Computed values

[r2SCAN+rVV10] La3IrBiO (space group P21/m): electrons per atom (filled shells, La 5d) = 1.8, band centre from the Fermi level (filled shells, La 5d) = -2.78 eV, electrons per atom (filled shells, La 4f) = 0.2, band centre from the Fermi level (filled shells, La 4f) = -2.45 eV, electrons per atom (filled shells, Ir 5d) = 8.1, band centre from the Fermi level (filled shells, Ir 5d) = -2.51 eV
[r2SCAN+rVV10] InICl2 (space group C2/m, #12): electrons per atom (filled shells, In 5s) = 0.9, band centre from the valence band top (filled shells, In 5s) = -5.89 eV, electrons per atom (filled shells, In 5p) = 1.5, electrons per atom (filled shells, I 5p) = 5.1, band centre from the valence band top (filled shells, I 5p) = -1.02 eV, electrons per atom (filled shells, Cl 3p) = 5.4
[r2SCAN meta-GGA] TiVFeRu (space group P4mm): electrons per atom (filled shells, Ru 4d) = 7.4, band centre from the Fermi level (filled shells, Ru 4d) = -3.26 eV
[r2SCAN meta-GGA] Zr5Ti5Ge6 (space group Amm2): electrons per atom (filled shells, Ge 4p) = 3.1, band centre from the Fermi level (filled shells, Ge 4p) = -3.00 eV
[r2SCAN meta-GGA] RbAcMo2O8 (space group P4/nnc, #126): electrons per atom (filled shells, Mo 4d) = 3.4, band centre from the valence band top (filled shells, Mo 4d) = -3.46 eV, electrons per atom (filled shells, O 2p) = 4.8, band centre from the valence band top (filled shells, O 2p) = -1.77 eV
[r2SCAN meta-GGA] HfZrZn2 (space group P4/mmm): electrons per atom (filled shells, Hf 5d) = 3.5, band centre from the Fermi level (filled shells, Hf 5d) = -1.89 eV, electrons per atom (filled shells, Zr 4d) = 3.5, band centre from the Fermi level (filled shells, Zr 4d) = -1.76 eV, electrons per atom (filled shells, Zn 3d) = 9.9, band centre from the Fermi level (filled shells, Zn 3d) = -7.35 eV
[r2SCAN+U] FeSc2PuO8 (space group Cmmm, #65): electrons per atom (filled shells, Pu 5f) = 4.7, band centre from the valence band top (filled shells, Pu 5f) = -2.25 eV, electrons per atom (filled shells, O 2p) = 4.7, band centre from the valence band top (filled shells, O 2p) = -2.26 eV
[r2SCAN meta-GGA] LiMgPaS4 (space group Imma, #74): electrons per atom (filled shells, Pa 6d) = 2.7, electrons per atom (filled shells, Pa 5f) = 1.7, band centre from the valence band top (filled shells, Pa 5f) = -0.95 eV, electrons per atom (filled shells, S 3p) = 4.7, band centre from the valence band top (filled shells, S 3p) = -1.50 eV
[r2SCAN meta-GGA] CoGe2 (space group Cmce, #64): electrons per atom (filled shells, Co 3d) = 8.0, band centre from the Fermi level (filled shells, Co 3d) = -1.80 eV, electrons per atom (filled shells, Ge 4s) = 1.4, band centre from the Fermi level (filled shells, Ge 4s) = -8.81 eV, electrons per atom (filled shells, Ge 4p) = 2.7, band centre from the Fermi level (filled shells, Ge 4p) = -4.21 eV
[r2SCAN meta-GGA] FeNi5Sb (space group P4/mmm, #123): electrons per atom (filled shells, Fe 3d) = 6.6, band centre from the Fermi level (filled shells, Fe 3d) = -3.76 eV, electrons per atom (filled shells, Ni 3d) = 8.9, band centre from the Fermi level (filled shells, Ni 3d) = -2.20 eV, electrons per atom (filled shells, Sb 5s) = 1.7, band centre from the Fermi level (filled shells, Sb 5s) = -10.36 eV
[r2SCAN+rVV10] Rb2ZrBr4F2 (space group C2/m, #12): electrons per atom (filled shells, F 2p) = 5.6, band centre from the valence band top (filled shells, F 2p) = -3.77 eV
[r2SCAN+U] KCrUO6 (space group P21/c, #14): electrons per atom (filled shells, U 5f) = 2.5, band centre from the valence band top (filled shells, U 5f) = -2.30 eV, electrons per atom (filled shells, O 2p) = 4.6, band centre from the valence band top (filled shells, O 2p) = -3.00 eV
[r2SCAN meta-GGA] BaO2 (space group Pnma): electrons per atom (filled shells, Ba 5p) = 5.9, band centre from the valence band top (filled shells, Ba 5p) = -11.46 eV, electrons per atom (filled shells, O 2p) = 4.7, band centre from the valence band top (filled shells, O 2p) = -3.04 eV
[r2SCAN+rVV10] Cu(SCN)2 (space group P-1, #2): electrons per atom (filled shells, S 3p) = 4.2, band centre from the valence band top (filled shells, S 3p) = -2.81 eV
[r2SCAN meta-GGA] Sc4W2Zn3C3 (space group C2/c, #15): electrons per atom (filled shells, Sc 3d) = 1.9, band centre from the Fermi level (filled shells, Sc 3d) = -2.11 eV, electrons per atom (filled shells, W 5d) = 5.0, band centre from the Fermi level (filled shells, W 5d) = -3.01 eV, electrons per atom (filled shells, Zn 3d) = 9.9, band centre from the Fermi level (filled shells, Zn 3d) = -7.04 eV
[r2SCAN meta-GGA] Ca2ZnBiN (space group P4/mmm, #123): electrons per atom (filled shells, Zn 3d) = 9.9, band centre from the Fermi level (filled shells, Zn 3d) = -7.74 eV, electrons per atom (filled shells, Bi 6s) = 1.8, band centre from the Fermi level (filled shells, Bi 6s) = -10.77 eV, electrons per atom (filled shells, Bi 6p) = 4.8, band centre from the Fermi level (filled shells, Bi 6p) = -2.07 eV
[r2SCAN meta-GGA] CsPr(CO3)2 (space group P-1): electrons per atom (filled shells, O 2p) = 4.7, band centre from the valence band top (filled shells, O 2p) = -2.82 eV
[r2SCAN meta-GGA] La12Co5Sb (space group Immm, #71): electrons per atom (filled shells, Sb 5s) = 1.6, band centre from the Fermi level (filled shells, Sb 5s) = -9.39 eV, electrons per atom (filled shells, Sb 5p) = 3.7, band centre from the Fermi level (filled shells, Sb 5p) = -2.70 eV
[r2SCAN meta-GGA] LaTiOSe2 (space group C2/m, #12): electrons per atom (filled shells, La 5d) = 1.3, band centre from the valence band top (filled shells, La 5d) = -4.22 eV, electrons per atom (filled shells, La 4f) = 0.2, band centre from the valence band top (filled shells, La 4f) = -3.23 eV, electrons per atom (filled shells, Ti 3d) = 2.4, band centre from the valence band top (filled shells, Ti 3d) = -2.53 eV
[r2SCAN+rVV10] Cu2HgGeTe2Se2 (space group C2, #5): electrons per atom (filled shells, Ge 4p) = 2.3, electrons per atom (filled shells, Te 5s) = 1.8, band centre from the Fermi level (filled shells, Te 5s) = -11.89 eV, electrons per atom (filled shells, Te 5p) = 4.5, band centre from the Fermi level (filled shells, Te 5p) = -3.35 eV, electrons per atom (filled shells, Se 4p) = 4.7
[r2SCAN+U] SrTiF5 (space group C2/c, #15): electrons per atom (filled shells, Ti 3d) = 1.9, band centre from the valence band top (filled shells, Ti 3d) = -3.38 eV, electrons per atom (filled shells, F 2p) = 5.7, band centre from the valence band top (filled shells, F 2p) = -5.38 eV
[r2SCAN+rVV10] C12H16F6N2O4V2 (space group P-1): electrons per atom (filled shells, C 2p) = 2.5, band centre from the valence band top (filled shells, C 2p) = -6.01 eV, electrons per atom (filled shells, O 2p) = 4.8, band centre from the valence band top (filled shells, O 2p) = -4.33 eV, electrons per atom (filled shells, F 2p) = 5.6, band centre from the valence band top (filled shells, F 2p) = -5.00 eV
[r2SCAN+rVV10] CuAsO2 (space group P-1, #2): electrons per atom (filled shells, O 2p) = 4.9, band centre from the valence band top (filled shells, O 2p) = -5.30 eV
[r2SCAN meta-GGA] cubic Li3Bi: electrons per atom (filled shells, Bi 6s) = 1.7, band centre from the valence band top (filled shells, Bi 6s) = -10.52 eV, electrons per atom (filled shells, Bi 6p) = 4.8, band centre from the valence band top (filled shells, Bi 6p) = -2.02 eV
[r2SCAN+rVV10] TlCrTe2 (space group P-3m1, #164): electrons per atom (filled shells, Tl 6s) = 1.9, band centre from the Fermi level (filled shells, Tl 6s) = -5.62 eV, electrons per atom (filled shells, Tl 6p) = 1.1, electrons per atom (filled shells, Cr 3d) = 4.8, band centre from the Fermi level (filled shells, Cr 3d) = -2.48 eV, electrons per atom (filled shells, Te 5s) = 1.8
[r2SCAN meta-GGA] YNiGa3Al (space group Cmcm): electrons per atom (filled shells, Ga 4p) = 2.2, band centre from the Fermi level (filled shells, Ga 4p) = -3.73 eV, electrons per atom (filled shells, Al 3p) = 2.0, band centre from the Fermi level (filled shells, Al 3p) = -4.09 eV
[r2SCAN meta-GGA] AgAu5Zn2 (space group Immm, #71): electrons per atom (filled shells, Ag 4d) = 9.9, band centre from the Fermi level (filled shells, Ag 4d) = -4.50 eV, electrons per atom (filled shells, Au 5d) = 9.8, band centre from the Fermi level (filled shells, Au 5d) = -4.63 eV, electrons per atom (filled shells, Zn 3d) = 10, band centre from the Fermi level (filled shells, Zn 3d) = -7.73 eV
[r2SCAN meta-GGA] Ag13In5 (space group Pm, #6): electrons per atom (filled shells, Ag 4d) = 9.8, band centre from the Fermi level (filled shells, Ag 4d) = -5.05 eV, electrons per atom (filled shells, In 5s) = 1.3, band centre from the Fermi level (filled shells, In 5s) = -6.04 eV, electrons per atom (filled shells, In 5p) = 2.6, band centre from the Fermi level (filled shells, In 5p) = -3.46 eV
[r2SCAN meta-GGA] Nd3Tl (space group Pm-3m): electrons per atom (filled shells, Nd 5d) = 2.2, band centre from the Fermi level (filled shells, Nd 5d) = -1.10 eV, electrons per atom (filled shells, Tl 6s) = 1.3, band centre from the Fermi level (filled shells, Tl 6s) = -6.56 eV, electrons per atom (filled shells, Tl 6p) = 2.4, band centre from the Fermi level (filled shells, Tl 6p) = -1.36 eV
[r2SCAN+rVV10] C6H9KO8 (space group P21, #4): electrons per atom (filled shells, O 2p) = 4.7, band centre from the valence band top (filled shells, O 2p) = -3.44 eV
[r2SCAN+U] BiNi2SnO6 (space group R3, #146): electrons per atom (filled shells, Sn 5s) = 0.7, band centre from the valence band top (filled shells, Sn 5s) = -7.13 eV, electrons per atom (filled shells, Sn 5p) = 0.9, band centre from the valence band top (filled shells, Sn 5p) = -4.86 eV, electrons per atom (filled shells, O 2p) = 5.1, band centre from the valence band top (filled shells, O 2p) = -3.53 eV
[r2SCAN meta-GGA] La2Fe3Ni (space group R-3m, #166): electrons per atom (filled shells, Fe 3d) = 6.7, band centre from the Fermi level (filled shells, Fe 3d) = -2.40 eV